Simulation summary

Crystal  Symmetry  Case  Functional  Result
GaBeNi2  P4/mmm  spin-orbit: if heavy  phonons alone in r2SCAN, at 300 K  phonon-limited electrical resistivity at 300 K (r2SCAN, including any spin-orbit correction) 7.22 μΩ·cm; electron mean free path λ at 300 K (r2SCAN, with any SOC correction) 15.2 nm
Al2BeSe4  Fd-3m  -  DFT-PBEsol  cell volume per atom 19 Å^3/atom
NbZrBiO6  Pna21  -  HSEsol  E_form -2.7 eV/atom
Ca6CBi2  P4/mmm  (111) surface  DFT-r2SCAN  surface energy σ 0.8 J/m²
D022 tantalum trialuminide  -  -  DFT-r2SCAN  magnetization M 0.0 μB/atom
Al3PtLi2O6  R-3m  -  DFT-r2SCAN  density 6.08 g/cm3; E_compound − E_competing phases 10 meV/atom; E_coh 5.77 eV/atom; D(E_F) 0.04 per eV per atom
Zn3AsS2  Imm2  -  DFT-r2SCAN  current spin polarization (I_maj − I_min)/(I_maj + I_min) 0.00 %; min. plasma freq. over all directions 1.81 eV; largest principal value of the plasma frequency tensor 3.73 eV; resistivity–MFP product 33.1 10⁻¹⁶ Ω m²; resistivity–mean free path product along the most favorable axis 21.3 10⁻¹⁶ Ω m²; resistivity × electron MFP, worst axis 53.7 10⁻¹⁶ Ω m²
Co2CsAs2  I4/mmm  -  DFT-r2SCAN  electrical resistivity at 300 K 22 μΩ·cm
CdTlRbSe3  C2/c  -  DFT-HSE06  calculated bandgap 1.6 eV
Hg2Se5  C2  temperature: 600, bands: hse06, carriers: electrons, doping: 19  perturbation theory (r2SCAN)  high-frequency dielectric constant used as input to AMSET 11.1
Na6Fe3(PO4)4  P-1  -  r2SCAN+U  E_form -2.3 eV/atom
BiLa2Te3  P-4m2  -  r2SCAN+rVV10  cell volume per atom 32 Å^3/atom
double perovskite CuCs2SbCl6  -  temperature: 300, bands: hse06, carriers: electrons, doping: 19  phonons at Γ and the response to a field (r2SCAN+U+rVV10)  total (electronic + ionic) dielectric constant passed to AMSET 16.5; effective polar optical phonon energy 24 meV
SnNH3BrCl  P1  -  rev-vdW-DF2  cell volume per atom 18 Å^3/atom
Ca4HgO5  R-3m  temperature: 300  Boltzmann equation in PET-MAD, on a structure that the potential relaxed and DFT didn't  fractional contribution of the wave-like channel to κ_ph at T = 300 K from the BTE using a machine-learning potential (MLP) 4.91 %; τ_4ph⁻¹/τ_tot⁻¹ for heat-carrying phonons at T = 300 K (machine-learned potential, Boltzmann equation) 6.1 %; Λ_50 at 300 K (phonon BTE, MLIP) 18.1 nm; κ_ph(300 K) along a from Boltzmann transport with a machine-learned force field 9.92 W m⁻¹ K⁻¹; lattice thermal conductivity κ_b at 300 K from BTE calculations with an ML potential 9.92 W m⁻¹ K⁻¹; MLIP-based BTE lattice thermal conductivity along c at 300 K 4.30 W m⁻¹ K⁻¹
GaLaN2  P212121  -  DFT-r2SCAN  magnetization M 0.0 μB/atom
WCs2Se4  Pnma  temperature: 300  Boltzmann equation in r2SCAN+rVV10  average lattice thermal conductivity at 300 K from the Boltzmann transport equation with r2SCAN 0.34 W m⁻¹ K⁻¹; lattice thermal conductivity along the least conductive direction at 300 K (BTE, r2SCAN) 0.28 W m⁻¹ K⁻¹; lattice thermal conductivity anisotropy ratio κ_max/κ_min at 300 K (BTE, r2SCAN) 1.64; mean phonon Γ/ω (r2SCAN+vdW, 300 K) 4.9 %; wave-like tunneling fraction of the lattice thermal conductivity at 300 K from r2SCAN with van der Waals corrections 27 %
aluminum orthovanadate  Cmcm  -  a fit to the RPA's screening (on r2SCAN's bands)  screening parameter 1.43 Å⁻¹
Al4Mg3C4Se  R-3m  -  DFT-HSE06  calculated min. direct gap 3.03 eV; calculated band gap including spin-orbit coupling 1.39 eV
Sn4PbZnNa2  Cc  -  DFT-r2SCAN  cell volume per atom 29 Å^3/atom
MgHf2CoNi2Sb3  P3m1  gap: HSE06, wavelength: 365, period: 100, width: 30, height: 100  r2SCAN with the gap of HSE06, with independent particles  n (film, λ = 365 nm) 3.90; film extinction coefficient at 365 nm 2.43
SnThN  P4/nmm  (101) surface  r2SCAN+rVV10  work function 3.6 eV
PtSiS  R3m  -  r2SCAN+D4  B_0 146 GPa
NbW3  Pm-3n  (100) surface  DFT-r2SCAN  work function 4.3 eV